VW (space group Fd-3m), (110) surface, 8.7 Å film
functional: r2SCAN meta-GGA
mean density of states in a window of roughly ±0.2 eV centred on E_F: 0.964 states/eV per atom